A neutral N vacancy (next to 2 Al and 2 Ga) in GaAl3N4 [P-4m2] (32-atom cell) was studied in TM (remark: doubtful), where its net spin moment of the cell equals 0.001 μB and its largest spin moment on one atom equals 0.000 μB.
Within r2SCAN+D4, a neutral F monovacancy (3-fold site) in trigonal CsRbHgF₆ [P3m1] (27 atoms per supercell, pure elements as reference) (remark: doubtful: the cells may differ in a second way, such as a distortion that only some of them made, so their differences needn't come from the stated change) is found to have a defect formation energy of 0.4 eV.